Simulation summary

Compound & Symmetry & Case & Theory & Result \\
\hline
V$_2$RuIrO$_8$ & P2/m & - & DFT-LDA & DOS within ~0.4 eV of E$_F$ 0.632 states/eV per atom; DOS spin polarization near E$_F$ -1.28 %; mixing energy relative to Ru$_3$IrO$_8$ and V$_3$IrO$_8$ in the P2/m structure 17.31 meV per atom \\
hexagonal I2InP2V & P-6m2, #187 & Cl replacing I (Cl_I), 1-in-8 replacement & DFT-LDA & DOS within ~0.4 eV of E$_F$ 0.492 states/eV per atom \\
CeAsS & P4/nmm & selenium atom occupying a sulfur lattice site ($\mathrm{Se_{S}}$), 25% Se doping & revPBE & DOS within ~0.4 eV of E$_F$ 1.401 states/eV per atom; DOS spin polarization near E$_F$ 78.50 %; largest atomic spin magnetic moment 0.770 μB \\
PtNiSi$_2$ & Pmc2$_1$ & palladium atom occupying a nickel lattice site ($\mathrm{Pd_{Ni}}$), 1/8 substitution & r2SCAN meta-GGA & DOS within ~0.4 eV of E$_F$ 0.248 states/eV per atom \\